Simulation summary

1. ZnInGaO4 (indium gallium zinc oxide) [#160], substitutional Au on the Ga site (AuGa), ordered model, neutral, 1e20 defects/cm³: r2SCAN + T-matrix and Boltzmann transport (remark: this method missed its lab check; the real, disordered material conducts heat much less well) lattice thermal conductivity perpendicular to the c axis at 300 K 18.3 W m-1 K-1, κ_ph(300 K) along c 15.1 W m-1 K-1
2. monoclinic hafnium oxide [#14], substitutional Si on the Hf site adjacent to a Hf vacancy (SiHf–VHf), charge -4, C1 symmetry, local vibrational mode: the highest of 3: PBEsol at r2SCAN's lattice (remark: its lab check passed, but had no case like this) mode frequency (harmonic) 1081 cm⁻¹
3. SiO2 (amorphous, dried, strained exposed Si, 1.4 free OH/nm²), reaction MoCl5 → MoCl4* + Cl* at a full inhibitor layer of butanethiol (bound by BuSH → C4H9S* + H*; 0.7 per nm²), 1.45 nm² cell: optB88-vdW//r2SCAN+rVV10 (remark: not checked against measurements; one patch of a glass that a learned potential made; the slab has a lower form) ΔE_TS (vs. separated reactants) -0.05 eV, activation energy E_a referenced to the adsorbed state 0.93 eV, ΔE_r for forming the adsorbed products from the non-interacting reactants -1.26 eV
4. vacant O site near the boundary between non-crystalline HfO2 and non-crystalline InGa3Zn2O8, 5.0 Å into the amorphous InGa3Zn2O8 from interface 2, at a site bonded to 2 Ga + 1 In, Fermi level at the VBM of amorphous InGa3Zn2O8, against O2 molecules: DFT-r2SCAN (remark: one site in one model; not checked against measurements) E_f (q = 0) 4.01 eV